DFT results

interstitial O near the Al2O3/As-terminated In0.5Ga0.5As(001) interface, 3.1 Å into the In0.5Ga0.5As from interface 1, the upper As-terminated (001) face of In0.5Ga0.5As against Al2O3, bonded to 1 As + 1 Ga at charge 0, bonded to 1 Al + 1 Ga at charge -2; HISS (remark: one site in one model; one charge is only metastable; not converged with the cell's size; its depth differs with its charge; the same calculation in HSE06 missed its lab check); energy of the 0/-1 transition level relative to the valence-band edge of In0.5Ga0.5As: 0.92 eV